{"compound": "a-InGaZnO (In:Ga:Zn = 10:1:1)", "system": "O atom (bonded to 2 In and 1 Ga; 2.99 Å from the defect) at an O vacancy holding one H (charge +1; as H on metal; the missing O was bonded to 2 Ga and 1 Zn; nearest metals Ga at 1.8 Å, Zn at 1.9 Å, Ga at 2.8 Å, Ga at 3.2 Å and In at 3.5 Å)", "method": "HSE06 on r2SCAN geometries", "remark": "such values missed their lab check; a learned potential made the glass", "quadrupole coupling C_Q of ¹⁷O [MHz]": 4.41}
{"compound": "a-InGaZnO (In:Ga:Zn = 1:3:2)", "system": "O atom (bonded to 1 In and 2 Ga; 3.55 Å from the defect) at an O vacancy (charge +2; the missing O was bonded to 3 Ga; nearest metals Ga at 1.9 Å, Ga at 2.1 Å, Ga at 2.4 Å, Ga at 3.3 Å and Ga at 3.3 Å)", "method": "HSE06 on r2SCAN geometries", "remark": "such values missed their lab check; a learned potential made the glass; includes a lasting rearrangement of the glass", "quadrupole coupling C_Q of ¹⁷O [MHz]": 5.26}
{"compound": "non-crystalline In-Ga oxide of metal composition In:Ga = 2:1", "system": "O atom (bonded to 3 In and 1 Ga; 3.14 Å from the defect) at interstitial H (charge +1; as a hydroxyl; nearest metals In at 2.4 Å, In at 2.4 Å, In at 2.7 Å, Ga at 2.7 Å and Ga at 2.9 Å)", "method": "LAK on r2SCAN geometries", "remark": "such values missed their lab check; a learned potential made the glass", "quadrupole coupling C_Q of ¹⁷O [MHz]": -1.87}
{"compound": "In₂O₃ with an amorphous structure", "system": "O atom (bonded to 4 In; 3.76 Å from the defect) at interstitial H (charge +1; as a hydroxyl; nearest metals In at 2.4 Å, In at 2.7 Å, In at 2.7 Å, In at 2.8 Å and In at 2.8 Å)", "method": "r²SCAN", "remark": "such values missed their lab check; a learned potential made the glass", "quadrupole coupling C_Q of ¹⁷O [MHz]": 2.15, "field-gradient asymmetry η": 0.19}
{"compound": "non-crystalline In-Ga oxide of metal composition In:Ga = 1:5", "system": "O atom (of a hydroxyl; neighbours Ga at 1.93 Å (which has 4 O), In at 2.16 Å (6 O); H at 0.979 Å; 0.98 Å from the defect) at interstitial H (charge -1; as a hydroxyl; nearest metals In at 2.5 Å, Ga at 2.6 Å, Ga at 2.6 Å, In at 3.0 Å and Ga at 3.2 Å)", "method": "LAK on r2SCAN geometries", "remark": "such values missed their lab check; a learned potential made the glass; metals trap two of the electrons, and in HSE06 such forms are almost never as stable as charge +1", "quadrupole coupling C_Q of ¹⁷O [MHz]": 6.31, "field-gradient asymmetry η": 0.76}
{"compound": "a-InGaZnO (In:Ga:Zn = 5:1:6)", "system": "O atom (bonded to 2 In, 1 Ga and 1 Zn; 3.04 Å from the defect) at an O vacancy holding two H (charge 0; as one H on metal and a hydroxyl; the missing O was bonded to 2 In and 1 Ga; nearest metals Ga at 1.9 Å, In at 2.3 Å, In at 2.5 Å, Zn at 3.2 Å and Zn at 3.8 Å)", "method": "r²SCAN", "remark": "such values missed their lab check; a learned potential made the glass; it may ionize in a larger cell", "quadrupole coupling C_Q of ¹⁷O [MHz]": 2.55, "field-gradient asymmetry η": 0.53}
{"compound": "a-InGaZnO (In:Ga:Zn = 3:1:2)", "system": "O atom (bonded to 3 In and 1 Ga; 3.72 Å from the defect) at an O vacancy holding two H (charge +2; as one H on metal and a hydroxyl; the missing O was bonded to 1 In and 2 Zn; nearest metals Zn at 1.9 Å, Zn at 2.0 Å, In at 2.1 Å, In at 3.3 Å and Ga at 3.4 Å)", "method": "LAK on r2SCAN geometries", "remark": "such values missed their lab check; a learned potential made the glass", "quadrupole coupling C_Q of ¹⁷O [MHz]": 1.53}
{"compound": "non-crystalline In-Zn oxide of metal composition In:Zn = 1:1", "system": "O atom (bonded to 2 In and 1 Zn; to 2 In and 2 Zn without the defect; 3.51 Å from the defect) at an O vacancy holding one H (charge +1; as H on metal; the missing O was bonded to 1 In and 3 Zn; nearest metals In at 1.8 Å, Zn at 2.1 Å, Zn at 2.3 Å, Zn at 3.1 Å and Zn at 3.3 Å)", "method": "LAK on r2SCAN geometries", "remark": "such values missed their lab check; a learned potential made the glass; includes a lasting rearrangement of the glass", "quadrupole coupling C_Q of ¹⁷O [MHz]": 4.85}
{"compound": "non-crystalline Ga-Zn oxide of metal composition Ga:Zn = 2:1", "system": "O atom (bonded to 2 Ga at 1.78 to 1.81 Å), defect-free, quenched sample 4", "method": "HSE06 on r2SCAN geometries", "remark": "such values missed their lab check; a learned potential made the glass", "quadrupole coupling C_Q of ¹⁷O [MHz]": -4.91}
{"compound": "amorphous In-Zn oxide (In:Zn = 1:5)", "system": "O atom (bonded to 4 Zn at 1.94 to 2.06 Å), defect-free, quenched sample 5", "method": "HSE06 on r2SCAN geometries", "remark": "such values missed their lab check; a learned potential made the glass", "quadrupole coupling C_Q of ¹⁷O [MHz]": -3.28}
{"compound": "non-crystalline Ga-Zn oxide of metal composition Ga:Zn = 1:2", "system": "O atom (bonded to 1 Ga and 2 Zn; 3.74 Å from the defect) at interstitial H (charge +1; as a hydroxyl; nearest metals Zn at 2.4 Å, Zn at 2.4 Å, Zn at 2.4 Å, Ga at 2.6 Å and Zn at 2.8 Å)", "method": "r²SCAN", "remark": "such values missed their lab check; a learned potential made the glass; includes a lasting rearrangement of the glass", "quadrupole coupling C_Q of ¹⁷O [MHz]": 5.12, "field-gradient asymmetry η": 0.34}
{"compound": "a-InGaZnO (In:Ga:Zn = 1:3:6)", "system": "O atom (bonded to 1 In, 1 Ga and 2 Zn at 1.85 to 2.32 Å), defect-free, quenched sample 7", "method": "r²SCAN", "remark": "such values missed their lab check; a learned potential made the glass; the sign means little, as η is near 1", "quadrupole coupling C_Q of ¹⁷O [MHz]": 3.17, "field-gradient asymmetry η": 0.95}
{"compound": "non-crystalline In-Zn oxide of metal composition In:Zn = 5:1", "system": "O atom (bonded to 2 In and 1 Zn at 1.85 to 2.15 Å), defect-free, quenched sample 4", "method": "HSE06 on r2SCAN geometries", "remark": "such values missed their lab check; a learned potential made the glass", "quadrupole coupling C_Q of ¹⁷O [MHz]": 3.83}
{"compound": "a-InGaZnO (In:Ga:Zn = 3:1:1)", "system": "O atom (bonded to 3 In; 3.08 Å from the defect) at interstitial H (charge -1; as a hydroxyl; nearest metals Ga at 2.5 Å, In at 2.6 Å, In at 2.6 Å, Ga at 2.6 Å and In at 3.1 Å)", "method": "r²SCAN", "remark": "such values missed their lab check; a learned potential made the glass; metals trap two of the electrons, and in HSE06 such forms are almost never as stable as charge +1", "quadrupole coupling C_Q of ¹⁷O [MHz]": 4.47, "field-gradient asymmetry η": 0.53}
{"compound": "amorphous In-Ga oxide (In:Ga = 1:2)", "system": "O atom (bonded to 3 Ga; to 1 In and 3 Ga without the defect; 2.49 Å from the defect) at an O vacancy (charge +2; the missing O was bonded to 3 Ga; nearest metals Ga at 2.2 Å, Ga at 2.6 Å, Ga at 2.6 Å, Ga at 3.1 Å and Ga at 3.2 Å)", "method": "LAK on r2SCAN geometries", "remark": "such values missed their lab check; a learned potential made the glass; includes a lasting rearrangement of the glass", "quadrupole coupling C_Q of ¹⁷O [MHz]": 4.24}
{"compound": "non-crystalline In-Ga oxide of metal composition In:Ga = 1:1", "system": "O atom (bonded to 1 In and 2 Ga; 3.93 Å from the defect) at an O vacancy holding one H (charge +1; as H on metal; the missing O was bonded to 1 In and 2 Ga; nearest metals Ga at 1.9 Å, In at 2.2 Å, Ga at 2.4 Å, Ga at 2.9 Å and Ga at 3.5 Å)", "method": "HSE06 on r2SCAN geometries", "remark": "such values missed their lab check; a learned potential made the glass", "quadrupole coupling C_Q of ¹⁷O [MHz]": 5.82}